Calculated properties

r²SCAN+rVV10 gives a (10-12)-oriented surface of trigonal mercury cadmium telluride HgCdTe2 (P3m1, No. 156) (terminated by half a plane of Cd, with Te beneath) an average surface energy of 0.39 J m-2, an offset of occupied surface levels above the VB edge of 0.20 eV and a mean direction-averaged surface stress (tensile positive) of 0.3 N/m. r²SCAN predicts that a (10-11)-oriented surface of hexagonal intermetallic Y10RhAl3 (P6_3/mmc, No. 194) (terminated by half a plane of Y, with Y and 2 Al beneath) has a surface energy σ of 1.2 J m-2. r²SCAN predicts that a (010)-oriented surface of monoclinic lanthanum gallium nitride La2GaN3 (C2/c, No. 15) (terminated by 2 La, with 2 N beneath, from the bulk band edges) has an ionization potential of 2.4 eV. HSE gives the random-alloy phase of ZnIn2Se3Te (I-4, No. 82) a computed bandgap energy of 1.6 eV. r²SCAN+rVV10 predicts that a (001)-oriented surface of orthorhombic molybdenum telluride MoTe2 (Cmce, No. 64) (Te-terminated, with Mo, pattern: 2 of 2 that end so beneath, from the bulk band edges) has an ionization potential of 5.0 eV. Experimentally, MoTe2 (P63/mmc) has an ionisation energy of 4.9 eV ((0001) face, photoemission). r²SCAN gives the (10-10) surface of UCo4B (P6/mmm) (ending in U2Co2 over CoB) an E_vac − E_F of 3.6 eV. r²SCAN gives the (100) surface of Hf2Ti2N3 (C2/m) (ending in Hf over Ti and, on the other side, ending in N over Hf) an average surface energy of 2.80 J m-2 and a mean direction-averaged surface stress (tensile positive) of 0.1 N/m. r²SCAN predicts that a (101)-oriented surface of tetragonal intermetallic MnGaAl (P4_2/mmc, No. 131) (Mn-terminated, with 2 Al beneath) has an E_vac − E_F of 4.2 eV. r²SCAN gives the (101) surface of Sc3MgRh2 (P4/mmm) (ending in Rh over Sc) a shift of the outer Rh atoms toward the vacuum, relative to the slab midplane of -0.48 Å. r²SCAN predicts that cubic perovskite ZrBaO3 has a formation energy of -3.6 eV/atom. Measurements on it find a formation enthalpy of -1779.4 kJ/mol, or -3.6884 eV/atom. r²SCAN+rVV10 with HSE06 band edges gives antimony-site tin (SnSb) in monoclinic CsSbPo2 (P2_1/c, No. 14) (remark: further charges may be stable) a ZPL (e⁻ capture at q = 0) of 0.41 eV, a relaxation energy E_rel (electron capture, initial charge 0) of 0.48 eV, a ⟨ħω⟩ (e⁻ capture, initial q = 0) of 8 meV, a S (Huang–Rhys, lower bound) for e⁻ capture at q = 0 of 64.0 and a classical nonradiative multiphonon (NMP) barrier for electron capture in charge state 0 of 0.00 eV. r²SCAN+rVV10 gives a neutral sulfur vacancy (VS) in monoclinic C2H8BiGeNS4 (P2_1, No. 4) (Wyckoff 2a, (x, y, z) = (0.07, 0.54, 0.28), S-rich chemical potentials) a defect formation energy without geometry optimisation of 2.39 eV and a change in total magnetization of 0.0 Bohr magnetons.